Computed values

At the r2SCAN+rVV10 level, an isolated slab with 5 metal-atom layers built from bulk P21/c Hf0.5Zr0.5O2 in the (101) orientation (Hf and Zr in alternate planes, bare) (remark: not checked against measurements) shows a surface stress along the cell's 5.21 Å edge (positive if tensile) of 1.80 N/m, a surface stress perpendicular to the cell's 5.21 Å edge (positive if tensile) of 0.95 N/m and a magnitude of the shear surface stress along the cell's 5.21 Å edge of 0.75 N/m.
At the r2SCAN+rVV10 level, a free-standing (001) film of 6 cation layers cut from antipolar orthorhombic (Pbca) HfO2 (indexed on a 10.0 × 5.2 × 5.0 Å cell, with 2 H2O taken up on each face per 52 Å² cell) (remark: not checked against measurements) shows a surface stress along the cell's 5.21 Å edge (positive if tensile) of 0.03 N/m, a surface stress perpendicular to the cell's 5.21 Å edge (positive if tensile) of 0.97 N/m and a magnitude of the shear surface stress along the cell's 5.21 Å edge of 0.01 N/m.